DFT results

Q: What does HSE06 give for Gd on Mg's site in MgZnSe2 (space group P-4m2) (an ordered alloy)?
A: The shortest Gd–Se bond length, q = +1 is 2.72 Å and the off-center distance of the Gd dopant, charge state +1 is 0.02 Å.